Computed values

- zirconium nitride (ZrN) [P6_3/mmc, #194], neutral nitrogen vacancy (V_N), 36-atom supercell, N-rich conditions: r²SCAN defect formation energy 3.75 eV
- MoRuN2 [P6_3/mmc, #194], neutral ruthenium vacancy (V_Ru), relative to the pure elements, supercell of 32 atoms: LDA (remark: doubtful: it includes the strain energy of another functional's geometry) defect formation energy -1.79 eV
- MgCoO2 [Pc, #7], neutral magnesium vacancy (V_Mg), relative to the pure elements, supercell of 32 atoms: GGA-PBEsol defect formation energy 4.17 eV
- tungsten mononitride (WN) [P6_3mc, #186], neutral tungsten vacancy (V_W), 36-atom supercell, W-rich conditions: GGA-PBEsol defect formation energy 2.31 eV
- In2Ga2SSe3 [P3m1], neutral In vacancy (site 2 of 2), 32-atom cell, from the pure elements: PBE+D3(BJ) (remark: doubtful) defect formation energy 2.52 eV
- MgI2, neutral I vacancy in a sheet, 36-atom cell, I-rich: r²SCAN (remark: doubtful: it includes the strain energy of another functional's geometry) defect formation energy 3.55 eV
- ordered Sn0.5Ge0.5Se0.5Te0.5 [R3m, #160], neutral tellurium on the selenium site (Te_Se), relative to the pure elements, supercell of 28 atoms: PET-MAD-S 1.6 (machine-learned potential) defect formation energy 0.34 eV
- NbTi3Si4 [Pmmm, #47], neutral titanium on the niobium site (Ti_Nb), +1% biaxial strain in the (001) plane of the ordered structure, 32-atom supercell, referenced to the pure elements: PET-MAD-S 1.6 (machine-learned potential) defect formation energy -0.45 eV